Computed values

cubic perovskite CsGeBr3, at p = 0.5 GPa by PBE+D3 → hole mass (harmonic mean over directions) 0.058 m_e
Sr2TiSnO6 (space group P4/mmm), at 2 GPa by PBE+U (remark: doubtful) → hole mass (harmonic mean over directions) 1.157 m_e